{"compound": "CaF2", "space_group": "I4/mmm, #139", "system": "neutral Ca vacancy (V_{Ca}), biaxially strained by +1% in the (001) plane, cell of 24 atoms", "method": "PBE", "mean outward shift of the defect site's first shell of neighbours [Å]": 0.188, "largest shift of a host atom [Å]": 0.188}
{"compound": "hexagonal Ta2N", "space_group": "P-31m, #162", "method": "PBE", "density of states within about 0.4 eV of the Fermi level [states/eV per atom]": 0.360}
{"compound": "TiTaC2", "space_group": "P4/mmm, #123", "system": "Nb-for-Ti substitution (Nb_{Ti}), site fraction 1/8", "method": "MACE-MPA-0 (machine-learned potential)", "substitution energy [eV]": 0.77}
{"compound": "TiTa2NbC4", "space_group": "P2/m", "method": "r2SCAN", "density of states within about 0.4 eV of the Fermi level [states/eV per atom]": 0.305}
{"compound": "SrRuO3", "space_group": "Cmcm, #63", "method": "r2SCAN", "density of states within about 0.4 eV of the Fermi level [states/eV per atom]": 0.638}
{"compound": "HfSnS2Se2", "space_group": "Pm, #6", "method": "LDA", "remark": "doubtful: it includes the strain energy of another functional's geometry", "formation energy [eV per atom]": -0.91}
{"compound": "KRb3Ni2O4", "space_group": "Amm2, #38", "method": "PBE", "formation energy [eV per atom]": -1.14}
{"compound": "Ga3B4As7", "space_group": "Cm, #8", "system": "neutral Ga-on-B antisite defect (Ga_{B}) (site 3 of 4), relative to the pure elements, supercell of 42 atoms", "method": "SevenNet-l3i5 (machine-learned potential)", "formation energy [eV]": -0.48}